DFT results

We ran GGA-PBEsol on ZnAu2PdY4 (R-3m) (keeping the Y4PdCu2Zn lattice) and found that its bulk modulus is 113 GPa.

When Li2V2Se3S (P3m1) (on the lattice of Li2Nb2Se3S) is calculated with PET-OMAD-S (machine-learned potential), the bulk modulus is 51 GPa.

We ran PET-OMat-S (machine-learned potential) on Ni4YLaSi4 (Cmmm) and found that its bulk modulus is 126 GPa.

When In3PAs2 (P-3m1) is calculated with PET-OMat-S (machine-learned potential), the bulk modulus is 57 GPa.

When YB12 (Fm-3m) is calculated with PET-MAD-S 1.6 (machine-learned potential), the bulk modulus is 204 GPa.

We ran MACE-MPA-0+D3(BJ) (machine-learned potential) on IrMnHfGe (F-43m) and found that its bulk modulus is 193 GPa.

When Zn2Hg2MgTe5 (Imm2) is calculated with SevenNet-0+D3(BJ) (machine-learned potential), the bulk modulus is 43 GPa.

We ran PET-MAD-S 1.6 (machine-learned potential) on BaB6 (Pm-3m) and found that its bulk modulus is 145 GPa.

We ran GGA-PBEsol on SnPd2Mn (Fm-3m) and found that its bulk modulus is 153 GPa.

We ran GGA-PBEsol on ZrHfSbP (P-6m2) and found that its bulk modulus is 128 GPa.

We ran MACE-MPA-0 (machine-learned potential) on Sc4SiGeS2 (P2/m) and found that its bulk modulus is 72 GPa.

We ran r²SCAN on Cd2Mn (P4/mmm) (keeping the MnAl2 lattice) (remark: doubtful) and found that its bulk modulus is 218 GPa.

We ran MACE-MPA-0 (machine-learned potential) on Ta2Mg4O9 (P-3) (remark: doubtful) and found that its bulk modulus is 113 GPa.

We ran PET-OMat-S (machine-learned potential) on Zr5Cu2Al (I4/mmm) and found that its bulk modulus is 101 GPa.

When Bi3AsS3 (P21/m) is calculated with GGA-PBEsol, the bulk modulus is 46 GPa.

We ran GGA-PBEsol on Al3Ir2Nb (P4/mmm) (keeping the NbNi2Al3 lattice) and found that its bulk modulus is 289 GPa.

We ran GGA-PBEsol on In2CaSb (P4/mmm) and found that its bulk modulus is 43 GPa.

We ran PET-OMat-S (machine-learned potential) on Ni5CoSi6 (Pmm2) and found that its bulk modulus is 182 GPa.

We ran r²SCAN on NbCo2Al (P4/mmm) and found that its bulk modulus is 210 GPa.

We ran rVV10 on C12H10Cl2ZnN2O4 (P-1) and found that its bulk modulus is 22 GPa.

When Ga5InB2Sb8 (R3m) is calculated with PET-OMat-S (machine-learned potential), the bulk modulus is 50 GPa.

When Hg3MgS4 (P-43m) is calculated with GGA-PBEsol, the bulk modulus is 59 GPa.

We ran HSE06 on CdSc2O4 (Fd-3m) (at 4 GPa) and found that its bulk modulus is 173 GPa.

When CdIn2MgCl6 (R3) is calculated with GGA-PBEsol, the bulk modulus is 30 GPa.